Calculated properties

According to PBEsol ΔSCF on r2SCAN+rVV10 geometries, an F atom (in F5W; bonded to W, and to Hf of the surface; F-W 1.93 Å, F-surface Hf 2.39 Å) of reacted WF6 (split into F5OW (with O from the slab, on Hf) and F (on Hf)) on clean m-HfO2(001) (adsorption density 0.95 nm⁻²) (remark: its lab check passed, but had no case like this; the surface is metastable, as it has a lower form; other products may be lower) has a core-level F 1s binding energy (from the vacuum level of the adsorbate-free surface, calibrated to one measured line) of 692.31 eV.

According to PBEsol ΔSCF on r2SCAN+rVV10 geometries, an F atom (bonded to 3 Mo of the surface) of reacted SiF4 (split into F3Si (on O) and F (on Mo)) on Mo(110), with half a layer of O in threefold hollows (2×1) (coverage 0.89 per nm²) (remark: its lab check passed, but had no case like this; other products may be lower) has a core-level F 1s binding energy (from the Fermi level, calibrated to one measured line) of 684.43 eV.